Calculations on Cd2Hg2ZnSe5 (I-4m2) with HSE yield an E_form of -0.59 eV atom⁻¹.